{"formula": "Sn2SiGeC4", "sg": "P3m1", "case": "1 + 1 superlattice", "xc": "GLLB-SC", "hole effective mass (harmonic mean over directions) [m0]": 0.376}
{"formula": "Pd", "sg": "#225", "xc": "LDA", "Drude ħω_p (rms average over x, y and z) [eV]": 7.026, "mean ρ_0 × λ over crystal directions [10⁻¹⁶ Ω m²]": 4.326, "measured": "plasma energy = 6.5 eV (crystalline, Drude range up to 0.16 eV, damping 0.16 eV, optical)"}
{"formula": "PtS2", "case": "sheet, two layers, parallel, S over Pt", "xc": "PBE", "EA [eV]": 4.71}
{"formula": "ordered Hg₀.₅Mg₀.₅S", "sg": "#186", "xc": "PET-OMat-S (machine-learned potential)", "formation energy [eV per atom]": -0.76}
{"formula": "Tl₂PbGeTe₂", "case": "sheet, bilayer, 180° twist, Te on top of Pb", "xc": "PBE+D3(BJ)", "cell length a [angstrom]": 4.465, "average distance from each atom to its closest neighbor [angstrom]": 2.815, "distance between the outermost atomic planes [angstrom]": 21.41, "center-to-center interlayer distance [angstrom]": 12.12}
{"formula": "ZrS2", "case": "sheet, two layers, turned 180°, S over a deeper S", "xc": "HSE06", "ionization potential [eV]": 6.99}
{"formula": "NbHfCN", "sg": "#156", "xc": "r2SCAN", "mass density [g cm⁻³]": 10.82, "average distance from each atom to its closest neighbor [angstrom]": 2.234, "cell length a [angstrom]": 3.116, "c-axis lattice parameter [angstrom]": 5.429, "average distance d_avg from Hf to the 6 nearest atoms [angstrom]": 2.270}
{"formula": "SnPbS2", "sg": "P21/m", "case": "4 + 4 superlattice", "xc": "LDA", "average electron effective mass [m0]": 0.24}